Computed values

formula & symmetry & case & lab value & functional & result \\
\hline
wurtzite CdSe & P63mc & at 300 K & thermal conductivity = 6.2 W/(m K) (hexagonal, point group 6mm, single crystal, in the basal plane, 293 K), thermal conductivity = 6.9 W/(m K) (hexagonal, single crystal, along c, undoped) & r2SCAN+rVV10 & lattice thermal conductivity κ$_L$ in the a direction 5.1 W m⁻¹ K⁻¹; b-axis lattice thermal conductivity 5.1 W m⁻¹ K⁻¹; c-axis phonon thermal conductivity k$_{ph}$ 5.6 W m⁻¹ K⁻¹ \\
LaYO2(O2) & Cm & at 600 K & - & r2SCAN & lattice contribution to the thermal conductivity 4.1 W m⁻¹ K⁻¹; isotopically pure lattice thermal conductivity 4.1 W m⁻¹ K⁻¹; lattice thermal conductivity κ$_L$ for 100 nm grains 3.2 W m⁻¹ K⁻¹; lattice heat diffusivity 1.5 mm²/s; volumetric heat capacity at constant volume 2.76 MJ/(m³ K); anharmonic phonon linewidth as a percentage of phonon frequency (weighted by heat capacity) 5.3 \\
Sr3As2 & P-3m1 & at 300 K & - & r2SCAN+rVV10 & lattice contribution to the thermal conductivity 1.5 W m⁻¹ K⁻¹; isotopically pure lattice thermal conductivity 1.5 W m⁻¹ K⁻¹; lattice thermal conductivity κ$_L$ for 100 nm grains 1.2 W m⁻¹ K⁻¹; lattice heat diffusivity 1.2 mm²/s; volumetric heat capacity at constant volume 1.25 MJ/(m³ K); anharmonic phonon linewidth as a percentage of phonon frequency (weighted by heat capacity) 6.0 \\
Ga$_4$Se$_3$Te & P6$_3$mc, #186 & at 600 K & - & r2SCAN+rVV10 & lattice thermal conductivity κ$_L$ in the a direction 8.0 W m⁻¹ K⁻¹; b-axis lattice thermal conductivity 8.0 W m⁻¹ K⁻¹; c-axis phonon thermal conductivity k$_{ph}$ 0.41 W m⁻¹ K⁻¹ \\